Simulation summary

[PBEsol's harmonic phonons] cubic RbMgF3: zero-point shift of the gap at a fixed lattice = -660 meV, shift of the gap at 300 K at a fixed lattice = -874 meV
[PBEsol's harmonic phonons] half-Heusler LiMgBi: zero-point shift of the gap at a fixed lattice = -28 meV, shift of the gap at 300 K at a fixed lattice = -64 meV